{"formula": "RbCo2Se2", "sg": "I4/mmm", "xc": "PBEsol", "bulk modulus [GPa]": 48}
{"formula": "Co₇Pd₄Ni₃", "sg": "No. 156", "xc": "PET-OMat-S (machine-learned potential)", "bulk modulus [GPa]": 185}
{"formula": "Sc5Sb4S", "sg": "I4/mmm", "xc": "PBEsol", "bulk modulus [GPa]": 75}
{"formula": "Y₅SbBi₄", "sg": "No. 71", "xc": "SevenNet-l3i5 (machine-learned potential)", "bulk modulus [GPa]": 55}
{"formula": "Ti₃Au₃Zn₃AlGa₂", "sg": "No. 2", "xc": "r2SCAN", "bulk modulus [GPa]": 133}
{"formula": "Ba₂CrNbO₆", "sg": "No. 225", "xc": "r2SCAN", "remark": "not the ground state", "bulk modulus [GPa]": 173}
{"formula": "KNa₂VO₄", "sg": "No. 121", "xc": "PET-OMat-S+D3(BJ) (machine-learned potential)", "bulk modulus [GPa]": 45}
{"formula": "MgAl₂SeS₃", "sg": "No. 8", "xc": "PET-OMat-S+D3(BJ) (machine-learned potential)", "bulk modulus [GPa]": 46}
{"formula": "Cs₂LaBiSe₄", "sg": "No. 10", "xc": "SevenNet-0 (machine-learned potential)", "bulk modulus [GPa]": 31}
{"formula": "AlVO₄ (aluminum vanadate)", "sg": "No. 63", "xc": "PBEsol", "bulk modulus [GPa]": 114}
{"formula": "ZnGa₂PoTe₃", "sg": "No. 8", "xc": "PET-MAD-S 1.6 (machine-learned potential)", "bulk modulus [GPa]": 34}
{"formula": "Cd4Zn2Se5Te", "sg": "Cm", "xc": "PET-MAD-S 1.6 (machine-learned potential)", "bulk modulus [GPa]": 49}
{"formula": "CaSc₄Ga₅", "sg": "No. 123", "xc": "PET-OMAD-S (machine-learned potential)", "bulk modulus [GPa]": 69}
{"formula": "RhAsTe", "sg": "P213", "xc": "r2SCAN", "bulk modulus [GPa]": 129}
{"formula": "Li2ZnSi", "sg": "F-43m", "xc": "PBEsol", "bulk modulus [GPa]": 62}
{"formula": "Nb₂TiMoC₄", "sg": "No. 119", "xc": "PET-MAD-S 1.6 (machine-learned potential)", "bulk modulus [GPa]": 266}
{"formula": "RbLi₂AcSb₂", "sg": "No. 12", "xc": "r2SCAN", "bulk modulus [GPa]": 26}
{"formula": "zircon-type ytterbium arsenate", "xc": "HSE06", "bulk modulus [GPa]": 159}
{"formula": "Li₃PTe₂Se₂", "sg": "No. 7", "xc": "PET-OMat-S (machine-learned potential)", "bulk modulus [GPa]": 22}
{"formula": "CaCuIn", "sg": "No. 189", "xc": "PBEsol", "bulk modulus [GPa]": 57}
{"formula": "Rb₂Se₅", "sg": "No. 12", "xc": "PBEsol", "bulk modulus [GPa]": 18}
{"formula": "MgZrPtPd", "sg": "F-43m", "xc": "PET-OMAD-S (machine-learned potential)", "bulk modulus [GPa]": 141}
{"formula": "CaLa₃Te₄", "sg": "No. 194", "xc": "HSE03", "bulk modulus [GPa]": 52}
{"formula": "Nb₂O₅ (niobium pentoxide)", "sg": "No. 12", "xc": "r2SCAN", "remark": "doubtful: a label or description may not fit the structure that was computed", "bulk modulus [GPa]": 63}
{"formula": "MgHgZn₂TeSe₃", "sg": "No. 8", "xc": "PET-OMat-S+D3(BJ) (machine-learned potential)", "bulk modulus [GPa]": 51}
{"formula": "La8Sb5S3", "sg": "R-3m", "xc": "r2SCAN", "bulk modulus [GPa]": 63}
{"formula": "ZrNbBi", "sg": "Fmmm", "xc": "PET-OMat-S (machine-learned potential)", "bulk modulus [GPa]": 100}
{"formula": "SiBiTe₃", "sg": "No. 162", "xc": "SevenNet-0+D3(BJ) (machine-learned potential)", "bulk modulus [GPa]": 18}
{"formula": "Cs₄CaF₅", "sg": "No. 87", "xc": "SevenNet-l3i5 (machine-learned potential)", "bulk modulus [GPa]": 15}
{"formula": "Ba₂In₃GaO₈", "sg": "No. 166", "xc": "PBEsol", "bulk modulus [GPa]": 120}
{"formula": "MnVSn2Se8", "sg": "P-1", "xc": "rVV10", "remark": "not the ground state; doubtful: it relaxed to a cell whose proportions differ from the given one's by over 8%", "bulk modulus [GPa]": 41}
{"formula": "Ta₃Nb₄Mo", "sg": "No. 229", "xc": "PBEsol", "bulk modulus [GPa]": 202}